DFT results

Ru$_{2}$VZn in P4/mmm, tetragonal, -1.5% uniaxial strain along [110], other dimensions held by HSE06 => lowest zone-centre optic mode frequency (negative when imaginary) 93.81 cm⁻¹
I$_{2}$Li$_{4}$O in I4/mmm, tetragonal by PBEsol => lowest zone-centre optic mode frequency (negative when imaginary) 64.25 cm⁻¹, mean clamped-ion dielectric constant 4.260, lattice contribution to the thermal conductivity normal to the c axis at 300 K 2.509 W/(m K), lattice contribution to the c-axis thermal conductivity at 300 K 0.863 W/(m K), static refractive index n(0) averaged over directions 2.064
As$_{2}$Ga$_{2}$InP in I$\bar{4}$m2, tetragonal by r2SCAN => lowest zone-centre optic mode frequency (negative when imaginary) 60.83 cm⁻¹, directionally averaged lattice thermal conductivity κ$_{L}$ at 300 K 20.00 W/(m K), lattice contribution to the thermal conductivity normal to the c axis at 300 K 21.54 W/(m K), average lattice thermal conductivity of the isotopically pure crystal at 300 K 20.18 W/(m K)
CaSnO3 in Pnma by r²SCAN+D3(BJ) => lowest zone-centre optic mode frequency (negative when imaginary) 103.0 cm⁻¹, mean clamped-ion dielectric constant 3.916, static refractive index n(0) averaged over directions 1.979